Task: estimate the rev-vdW-DF2 result for an ordered monolayer of the thiol C10H5F17S (R-SH → RS* + ½ H2, R = 1H,1H,2H,2H-perfluorodecyl) on bare Pt(111) (3 molecules per nm², 1 per cell) (remark: this kind of calculation missed its lab check; such tilts were far too large).
Answer: angle between the chain axis and the surface normal 47 °